Q: What does r2SCANh give for Bi2 O9 Si3 (P6₃/m)?
A: The calculated minimum direct energy gap is 5.15 eV, the calculated E_gap with SO coupling is 4.84 eV, the D_calc is 5.59 g/cm³ and the energy above the convex hull of competing phases is 2 meV per atom.

Q: What does r2SCAN+U+rVV10 give for Br6 Sr2 V1 (C2/m)?
A: The calculated minimum direct energy gap is 3.00 eV.

Task: estimate the HSE06 result for Cs3 Hg1 I5 (Pbca).
Answer: calculated minimum direct energy gap 3.06 eV and calculated E_gap with SO coupling 2.81 eV

Q: What does HSE06 give for BaMn2O4 (P21/m)?
A: The calculated minimum direct energy gap is 3.16 eV and the calculated E_gap with SO coupling is 3.14 eV.

Task: estimate the HSE06 result for YAlS3 (Ama2).
Answer: calculated minimum direct energy gap 3.48 eV

Experimentally, CaTa2O6 (phase not stated) has a band gap of 4.0 eV.
Q: What does HSE06 give for CaTa₂O₆ (calcium metatantalate) (Pnma)?
A: The calculated minimum direct energy gap is 5.11 eV, the calculated E_gap with SO coupling is 5.09 eV, the D_calc is 7.38 g/cm³ and the energy above the convex hull of competing phases is -25 meV per atom.

In the lab, ZrS2 (P-3m1) shows a density of 3.81 g/cm³.
Task: estimate the HSE06+D3 result for ZrS₂ (zirconium(IV) sulfide) (P3̄m1).
Answer: calculated minimum direct energy gap 2.21 eV, D_calc 4.02 g/cm³ and energy above the convex hull of competing phases -48 meV per atom

Task: estimate the HSE06 result for Mg1 Sb2 Te4 (R3̄m).
Answer: calculated minimum direct energy gap 0.95 eV and calculated E_gap with SO coupling 0.67 eV